Computed values

Crystal, Symmetry, System, Method, Remark, Result
second intermediate in the aqueous cleavage of the Si-Si bond of SiH2F-SiH3 (a cluster model of silicon) by HF2⁻ with NH4⁺, -, "3 further explicit waters, etchant at 1 mol/L, its parts already together, associative path; at this point: with the bond broken and a new group on the center", B3LYP-D4/C-PCM, -, interatomic distance r(Si-Si) for the bond to the departing group 4.141 Å
hydroxylated bixbyite In2O3(111) with 3.4 bridging OH/nm², -, "reaction OH* + AcOH → OAc* + H2O (surface group's replacement), 1.78 nm² cell", rev-vdW-DF2//r²SCAN+rVV10, not checked against measurements; the product isn't quite the equation's, energy of reaction between isolated reactants and isolated products -0.67 eV; reaction energy excluding product desorption (separated reactants to adsorbed products) -1.27 eV; energy needed to release the adsorbed product into the gas phase 0.60 eV
bare Rh(111) surface, -, "ordered monolayer of the sulfonic acid C8H18O3S (R-SO3H → RSO3* + ½ H2, R = octyl), 3.22 molecules per nm², 1 per cell", optB88-vdW on rev-vdW-DF2 geometries, this kind of calculation missed its lab check; such changes were mostly too negative; noisy by about 0.05 eV, ΔΦ -2.20 eV
Cl-precovered Mo(321) (7.2 Cl per nm²) with adsorbed Si2H6, -, 1.11 nm² cell, r²SCAN+rVV10//rev-vdW-DF2, "the same calculation in rev-vdW-DF2 missed its lab check on clean surfaces; the layer rearranges into a higher form than its reference, and a lower one may exist; an adsorbed state may be short-lived; it may split as it lands", adsorption energy (negative values indicate binding) -1.23 eV; ΔΔE_ads vs. clean surface (positive = weaker binding) 1.94 eV
Ru (ruthenium), No. 194, "zinc atoms randomly occupying ruthenium lattice sites, 3.1 per 100 lattice sites", GGA-PBEsol, -, typical spacing from one zinc atom to the closest other zinc atom 3.71 Å; typical separation of Zn from its nearest Ru neighbour 2.65 Å; typical spacing from one ruthenium atom to the closest other ruthenium atom 2.61 Å
decomposition of SiH2Cl2* into SiH2Cl* and Cl* over Si-terminated C54 TiSi2(111) with CH3CH(CH3)O preadsorbed at 4.4 × 10¹⁴ cm⁻², -, 1.36 nm² cell, harmonic transition-state theory on r²SCAN+rVV10//rev-vdW-DF2, "the same calculation in rev-vdW-DF2 missed its lab check on clean surfaces' barriers; the layer has a lower arrangement that the search missed; the surface itself rearranges; counts from the reactant's rearranged layer; the top may be too high, as its layer is in a higher form than the reactant's; the search may have missed a lower arrangement of the layer; getting through the layer probably has a higher barrier", "log10 of the reactive sticking coefficient at 300 °C, neglecting site blocking by the layer -14.2"
F-43m GaP host with silicon incorporated at 3.12% of the gallium lattice positions (7.7×10²⁰ cm⁻³), -, "periodic array of neutral dopants, at the undoped r2SCAN lattice, no spin-orbit coupling", HSE06 on r²SCAN geometries, not checked against measurements, "VBM energy of the doped crystal relative to the pristine VBM, after alignment at the host cores -0.054 eV; valence-band-edge spectral weight after doping 99 %; Si character at the top of the valence band 0.4 %; ΔEC on doping (host-core aligned) -0.117 eV; Bloch character retained by the conduction band edge 91 %; percentage contribution of silicon to the conduction band minimum (CBM) 4.5 %"
β-gallium oxide, No. 12, "Ga-site Zr neighboring the O self-interstitial (Zr_Ga–O_i), in its lowest form at each charge", DD-r²SCAN, not checked against measurements, "lowest principal value of the defect elastic dipole, q = +1, Fermi energy at the valence-band maximum (expansion positive) 15.4 eV; median eigenvalue of Pij for q = +1 and EF = Ev (positive = lattice expansion) 19.6 eV; highest principal component of the elastic dipole tensor, P_max (charge state +1, Fermi level at the valence band maximum, positive for expansion of the host) 22.8 eV"
non-crystalline In–Ga–Zn oxide with [In]:[Ga]:[Zn] = 5:1:6, -, "11 O atoms (those within 4 Å of the defect) at an O vacancy (charge +2; the missing O was bonded to 2 In and 2 Zn; nearest metals Zn at 2.1 Å, In at 2.2 Å, In at 2.3 Å, Zn at 2.4 Å and Zn at 3.2 Å)", r²SCAN, "not checked against measurements; a learned potential made the glass; without the cell's charged background, about 0.2 eV higher per unit of positive charge", mean initial-state chemical shift in O 1s binding energy with respect to the same sites in the defect-free host 0.29 eV
the reaction Ir(cod)(Cp)* → Ir(cod)* + (Cp)* on Ir(111) precovered with 7.4 O per nm², -, "1.61 nm² cell, cod: 1,5-cyclooctadiene", r²SCAN+rVV10//rev-vdW-DF2, the same calculation in rev-vdW-DF2 missed its lab check on clean surfaces' barriers; DFT didn't follow the whole path; the clean surface's value is doubtful; it binds differently on the clean surface, "change in transition-state energy from the clean surface, with both energies relative to the gas 0.51 eV"
OH-terminated amorphous HfO2 (6.7 OH nm⁻²), -, "C atom (bonded to 3 H and C; one of 3 alike) of intact adsorbed tBuNH2, coverage 0.84 per nm²", r²SCAN ΔSCF on r²SCAN+rVV10 geometries, "its lab check passed, but had no case like this; one small patch, and a learned potential made the glass", "C 1s binding energy (referenced to the vacuum level of the adsorbate-free surface, calibrated to one measured line) 289.52 eV"
interstitial B in an amorphous HfO2/amorphous SiO2 stack between TiN(001) electrodes with 1.7 extra O per nm², -, "1.5 Å from the electrode's outer plane at interface 1 (with the amorphous HfO2), 8.6×10¹³ per cm²", HSE, one site in one model; includes a wider rearrangement of the stack; not checked against measurements, formation energy at the electrode's Fermi level (against α-rhombohedral B) 1.34 eV
MoCl5 on a GaN(0001) slab with OH on three out of four top Ga atoms and H2O on the others, -, "coverage 0.95 per nm², reacted: split into MoOCl4 (with O from the surface, unbound) and Cl (on Ga), 1 Mo-Cl bond opened", ωB97M-V//r²SCAN+rVV10, "not checked against measurements; the slab has an unscreened polarization field; the surface is metastable, as it has a lower form; other products may be lower", "energy of reactive adsorption from the gas phase, negative for exothermic adsorption -2.71 eV"
OH-terminated α-cristobalite SiO2(101) with 4.9 single Si-OH groups per nm², -, "band of the Si-O stretch of OH bonded to Si (mixed with the bend of OH bonded to Si; motion of the slab's own bonds; the lower in wavenumber of 2 such; 2 modes per cell) at the reacting site after the step O-Ru(C5H5)* + H2O + H2O → O-Ru(OH)* + CpH + H2O (earlier: RuCp2 binds at O-H and loses Cp as CpH), 1.6 nm² cell", r²SCAN+rVV10, the product may have lower forms, average length of the stretching bonds 1.635 Å; Cartesian force constant of the bonded pair projected onto the bond axis 25.4 eV/Å²; relative weight of the specified vibration in the band 63 %
SiH2CH3 adsorbed on Co/Si-terminated CoSi(100) precovered with 1.9 (Cp) per nm², -, 1.56 nm² cell, rev-vdW-DF2, this method missed its lab check on clean surfaces; the clean surface's cell may differ in width, ΔΔE_ads vs. clean surface (positive = weaker binding) -0.05 eV
non-crystalline In–Ga–Zn oxide with [In]:[Ga]:[Zn] = 2:1:3, -, "Zn atom (bonded to 4 O at 1.93 to 2.08 Å), defect-free, quenched sample 7", r²SCAN with semicore states, such values missed their lab check; a learned potential made the glass, ⁶⁷Zn quadrupole coupling C_Q (eQV_zz/h) 26.6 MHz
"Au_3 on F-terminated TiN(111), F filling every site of the next N layer", -, lowest heaped or upright form, r²SCAN+rVV10, an idealized termination, minimum intra-cluster Au-Au bond length 2.52 Å; minimum distance to surface F atoms 2.37 Å; Σq_Bader over the cluster atoms 0.05 e; net spin magnetisation of the cluster by Hirshfeld partitioning 0.8 μ_B; cluster adhesion energy referenced to the unrelaxed gas-phase cluster in its supported shape (positive means bound) 0.65 eV
amorphous In-Ga-Zn oxide (In:Ga:Zn = 4:1:1), -, "In atom (bonded to 6 O; 2.47 Å from the defect) at an O vacancy (charge +2; the missing O was bonded to 4 In; nearest metals In at 2.0 Å, In at 2.3 Å, In at 2.5 Å, In at 2.6 Å and In at 3.1 Å)", LAK on r²SCAN geometries, "such values missed their lab check, which had only other elements; a learned potential made the glass; includes a lasting rearrangement of the glass", ¹¹⁵In quadrupolar coupling constant C_Q 298 MHz
bare hexagonal La2O3(0001), -, "ordered monolayer of the phosphonic acid C18H39O3P (R-PO(OH)2 → RPO3H* + H*, R = octadecyl, H* on a surface anion)", BEEF-vdW on rev-vdW-DF2 geometries, "this kind of calculation missed its lab check; at one density or more, protons moved, so the layer isn't quite the equation's product; at one density or more, includes a rearrangement of the surface", "optimal packing density among 2.99, 3.74 and 4.99 (lowest energy per molecule) 2.99 molecules/nm²"
film of Hf0.5Zr0.5O2 on SiO2-covered Si(001), -, O atom (bonded to 3 Zr at 2.02 to 2.45 Å and 1 Hf at 2.22 Å; 2.3 Å from the defect's centre; 2.7 Å into the amorphous Hf0.5Zr0.5O2 from the SiO2/Hf0.5Zr0.5O2 interface nearest the channel's lower face) at an O vacancy (charge +2; 0.9 Å into the amorphous Hf0.5Zr0.5O2 from the SiO2/Hf0.5Zr0.5O2 interface nearest the channel's lower face) in a stack, r²SCAN ΔSCF on HSE06 geometries, atoms' shifts narrowly missed their lab check; one small model of the interface; includes a wider rearrangement of the stack; atoms move off their sites; a final state kept from drawing electrons into an empty level; includes this model's interface dipole, O 1s binding energy shift with respect to the average peak position within the amorphous SiO2 on top of the channel without the defect -0.94 eV
gas-phase conversion of Pt(CH2CHCH2)2 to Pt(CH2CHCH2)I via protonolysis by HI with release of CH3CHCH2, -, -, transition-state theory with Eckart tunneling on r²SCAN-D4//ωB97X-D3(BJ), the same calculation in ωB97M-V missed its lab check on rates, common logarithm of the high-pressure limiting rate coefficient in cm³ molecule⁻¹ s⁻¹ at 100 °C -15.3; common logarithm of the high-pressure limiting rate coefficient in cm³ molecule⁻¹ s⁻¹ at 200 °C -14.8; common logarithm of the high-pressure limiting rate coefficient in cm³ molecule⁻¹ s⁻¹ at 300 °C -14.5; common logarithm of the high-pressure limiting rate coefficient in cm³ molecule⁻¹ s⁻¹ at 400 °C -14.3
the gas-phase dissociative ionization e⁻ + Zr(OMe)4(NCMe) → Zr(OMe)3(NCMe) + OCH3⁺ (rearranged) + 2 e⁻, -, NCMe: acetonitrile, B2GP-PLYP-D3(BJ)//ωB97X-D3(BJ), not checked against measurements, thermochemical threshold at 0 K 11.43 eV
Si (silicon), No. 227, "interstitial germanium atom at the Frank partial dislocation bounding an extrinsic stacking fault, Burgers vector 1/3⟨111⟩, line along ⟨110⟩, fault plane (111), core structure: 5/7 ring, with every atom fourfold, one defect per 15.4 Å of line", r²SCAN, -, "shortest interatomic distance from Ge in the bulk crystal (charge state +2) 2.49 Å; Löwdin charge of Ge in the bulk, charge state +2 0.24 e"
"initially bare Cu(100), then modified (added Cl: 7.9 per nm²)", -, "recoil ejection of Cu from the surface, kick along the outward normal to the Cu atom, which has 8 Cu-Cu and 2 Cu-Cl bonds to the surface and lies 1.66 Å below the highest atom, 1.01 nm² cell at 0 K, one trajectory after a recoil of 6.237 eV, the departing fragment being the kicked atoms with any ligands that hung on them, less any that have broken away", r²SCAN molecular dynamics, -, backward pull on the departing fragment at 107.72 fs 1.78 eV/Å; backward pull on the departing fragment at 136.91 fs -0.01 eV/Å; backward pull on the departing fragment at 163.32 fs -0.22 eV/Å; backward pull on the departing fragment at 189.18 fs 2.93 eV/Å